{"formula": "TiNbCAs", "sg": "P-6m2", "case": "Si substituting for As (next to 6 Ti), 1 in 8", "xc": "DFT-PBEsol", "density of states N(E) averaged over approximately E_F ± 0.4 eV [states/eV per atom]": 0.390}
{"formula": "CoPtNiSi3", "sg": "R3m, rhombohedral", "xc": "DFT-PBEsol", "volume per atom [Å³/atom]": 13.4}
{"formula": "CuAg3Hg2Si2S8", "sg": "P1, triclinic", "xc": "PET-OMat-S (machine-learned potential)", "modulus of rigidity (Hill average) [GPa]": 18.63, "Young's modulus (Voigt–Reuss–Hill average) [GPa]": 50.40, "highest zone-center phonon frequency of the computed cell [cm^-1]": 493.6, "formation energy referenced to the Pmn21 phases of Cu2HgSiS4 and Ag2HgSiS4 [meV/atom]": 6.634, "polycrystalline Poisson's ratio ν (Hill average)": 0.353, "longitudinal sound velocity v_l (polycrystalline) [km s⁻¹]": 3.979}
{"formula": "K2PdNiH6", "sg": "P-3m1, trigonal", "case": "neutral interstitial nickel, 30-atom cell", "xc": "r2SCAN+rVV10", "density of states N(E) averaged over approximately E_F ± 0.4 eV [states/eV per atom]": 0.117}